* a free-standing (100) film of 6 cation layers cut from brookite (Pbca) TiO2, indexed on a 9.2 × 5.4 × 5.1 Å cell, with 3 HF taken up on each face per 28 Å² cell: r2SCAN+rVV10 (remark: not checked against measurements; some molecules are loosely bound and turn easily; sensitive to the arrangement of H; the k-mesh can miss a band edge) ionisation potential averaged over the two faces 8.07 eV, χ (mean of both faces) 5.14 eV, calculated energy gap (counting any surface states) 2.91 eV